DFT results

Sr-Zn-Al compound Sr3Zn4Al2 (#12) by r²SCAN => mean Bader basin volume (Sr) 20.8 Å³, mean Bader basin volume (Zn) 28.9 Å³, mean Bader basin volume (Al) 23.4 Å³
Ca4RuO6 (calcium ruthenium oxide) (#167) by r²SCAN => mean Bader basin volume (Ca) 11.7 Å³, mean Bader basin volume (Ru) 10.2 Å³, mean Bader basin volume (O) 13.8 Å³
TlCl2 (thallium chloride) (#88) by r2SCAN+rVV10 => mean Bader basin volume (Tl) 25.2 Å³, mean Bader basin volume (Cl) 32.0 Å³
PbAu2Cl8 (I422) by r2SCAN+rVV10 => mean Bader basin volume (Pb) 23.1 Å³, mean Bader basin volume (Au) 19.8 Å³, mean Bader basin volume (Cl) 27.5 Å³
AgSnSe2 (silver tin selenide) (#123) by r²SCAN => mean Bader basin volume (Ag) 19.4 Å³, mean Bader basin volume (Sn) 20.4 Å³, mean Bader basin volume (Se) 26.8 Å³
C12H16N2O5S (#2) by r2SCAN+rVV10 => mean Bader basin volume (C) 9.0 Å³, mean Bader basin volume (H) 5.6 Å³, mean Bader basin volume (O) 17.4 Å³, mean Bader basin volume (N) 15.2 Å³, mean Bader basin volume (S) 5.6 Å³
LiTl3Mo2O8 (lithium thallium molybdenum oxide) (#186) by r²SCAN => mean Bader basin volume (Li) 2.9 Å³, mean Bader basin volume (Tl) 28.6 Å³, mean Bader basin volume (Mo) 11.2 Å³, mean Bader basin volume (O) 16.9 Å³
MgZn2Br6 (C2/c) by r2SCAN+rVV10 => mean Bader basin volume (Mg) 6.1 Å³, mean Bader basin volume (Zn) 13.7 Å³, mean Bader basin volume (Br) 35.1 Å³
Mg-Ta-Fe compound MgTaFe4 (#216) by r²SCAN => mean Bader basin volume (Mg) 5.2 Å³, mean Bader basin volume (Ta) 17.4 Å³, mean Bader basin volume (Fe) 14.3 Å³
Y6CrSb2 (P-62m) by r2SCAN+rVV10 => mean Bader basin volume (Y) 20.9 Å³, mean Bader basin volume (Cr) 40.6 Å³, mean Bader basin volume (Sb) 43.3 Å³
Sr-Au-Ga compound Sr2Au3Ga6 (#189) by r²SCAN => mean Bader basin volume (Sr) 18.7 Å³, mean Bader basin volume (Au) 28.0 Å³, mean Bader basin volume (Ga) 18.9 Å³
CaNi3PdB (calcium nickel palladium boride) (#191) by r²SCAN => mean Bader basin volume (Ca) 12.4 Å³, mean Bader basin volume (Ni) 13.2 Å³, mean Bader basin volume (Pd) 18.6 Å³, mean Bader basin volume (B) 7.8 Å³
Rb3Ac2ScTe6 (rubidium actinium scandium telluride) (#12) by r2SCAN+rVV10 => mean Bader basin volume (Rb) 30.5 Å³, mean Bader basin volume (Sc) 12.7 Å³, mean Bader basin volume (Ac) 27.6 Å³, mean Bader basin volume (Te) 53.3 Å³
Ag-Zn-Al compound Ag2Zn4Al5 (#55) by r²SCAN => mean Bader basin volume (Ag) 22.1 Å³, mean Bader basin volume (Zn) 16.5 Å³, mean Bader basin volume (Al) 13.4 Å³
Sc-Pt-Ga-Al compound Sc2Pt4GaAl (#123) by r²SCAN => mean Bader basin volume (Sc) 9.3 Å³, mean Bader basin volume (Pt) 22.6 Å³, mean Bader basin volume (Ga) 12.7 Å³, mean Bader basin volume (Al) 6.6 Å³
La2Ir4AuAs3 (lanthanum iridium gold arsenide) (#115) by r²SCAN => mean Bader basin volume (La) 20.0 Å³, mean Bader basin volume (Ir) 20.5 Å³, mean Bader basin volume (Au) 19.0 Å³, mean Bader basin volume (As) 16.4 Å³
FrAm2Ta3O10 (francium americium tantalum oxide) (#123) by r²SCAN => mean Bader basin volume (Fr) 37.7 Å³, mean Bader basin volume (Am) 18.8 Å³, mean Bader basin volume (Ta) 9.4 Å³, mean Bader basin volume (O) 13.9 Å³
Pd-Cu-Ag compound Pd4Cu2Ag (#166) by r²SCAN => mean Bader basin volume (Pd) 15.5 Å³, mean Bader basin volume (Cu) 11.6 Å³, mean Bader basin volume (Ag) 15.2 Å³
C20H24CdCl2N4O10 (#2) by r2SCAN+rVV10 => mean Bader basin volume (N) 12.6 Å³, mean Bader basin volume (H) 5.8 Å³, mean Bader basin volume (Cd) 15.5 Å³, mean Bader basin volume (C) 9.5 Å³, mean Bader basin volume (O) 16.9 Å³, mean Bader basin volume (Cl) 5.4 Å³
MgAgZn2 (Pmmn) by r²SCAN => mean Bader basin volume (Mg) 5.9 Å³, mean Bader basin volume (Ag) 22.5 Å³, mean Bader basin volume (Zn) 17.8 Å³
Y2Ni3CuAs4 (yttrium nickel copper arsenide) (#115) by r²SCAN => mean Bader basin volume (Y) 15.2 Å³, mean Bader basin volume (Ni) 13.3 Å³, mean Bader basin volume (Cu) 13.2 Å³, mean Bader basin volume (As) 19.5 Å³
Hf5ZnIn4 (P4/mmm) by r²SCAN => mean Bader basin volume (Hf) 18.1 Å³, mean Bader basin volume (Zn) 18.9 Å³, mean Bader basin volume (In) 24.1 Å³
Ce2GaNbN5 (Cmc21) by r²SCAN => mean Bader basin volume (Ce) 15.8 Å³, mean Bader basin volume (Ga) 8.9 Å³, mean Bader basin volume (Nb) 10.3 Å³, mean Bader basin volume (N) 12.5 Å³
Ta-W-Ir compound TaW4Ir5 (#123) by r²SCAN => mean Bader basin volume (Ta) 12.8 Å³, mean Bader basin volume (W) 13.1 Å³, mean Bader basin volume (Ir) 17.1 Å³